Calculated properties

Task: estimate the optB88-vdW//r2SCAN+rVV10 result for the reaction HfCpCl3 → C5H4Cl3Hf* + H* (by C-H scission; HfCpCl3 = trichloro(cyclopentadienyl)hafnium) on pristine W(110) (A = 1.13 nm² per cell) (remark: r2SCAN+rVV10 missed its lab check on barriers; a lower path may exist).
Answer: energy of the transition state with respect to the separated reactants -2.20 eV

Task: estimate the r2SCAN+rVV10 result for the reaction Ti-O + HF → Ti-F + H-O of one molecule with one Ti-O bond in amorphous TiO2 (at one 1.88 Å bond picked for a low transition state, with the attacked Ti bonded to 6 O, and the leaving O to 3 Ti at angles of 94° and 131° to the bond, in the product) (remark: a learned potential made the glass; other bonds change too; the attacked bond doesn't fully break).
Answer: Ti–O distance (attacked atom to leaving atom) 2.13 Å, Ti–F distance (attacked atom to the molecule's F) 1.81 Å, distance between the attacking molecule's fluorine and the transferring hydrogen 2.41 Å and O(leaving)–H(transferred) distance 0.97 Å

Task: estimate the HSE06 on r2SCAN+rVV10 geometries result for a one-monolayer-thick NbOI<sub>2</sub> nanosheet adopting the NbOI<sub>2</sub> structure type (under +2% biaxial strain, relaxed from a polar initial structure) (remark: not checked against measurements).
Answer: in-plane 2D electric polarization 165 pC/m and effective charge per metal atom averaged over the polar displacement 8.6 e

Task: estimate the PBE0-D3(BJ) result for gaseous Hf(NHtBu)4.
Answer: interatomic distance between the central hafnium atom and the nitrogen atom of the ligand 2.042 Å, intrinsic atomic orbital charge on the central Hf 1.39 e and net Bader charge on the Hf center 2.50 e